Simulation summary

With BEEF-vdW against the same mixture relaxed again, we obtain for HfNbGaC (space group P63mc) (compare: mixture) a BEEF-vdW energy relative to the mixture of competing phases of -16 meV per atom.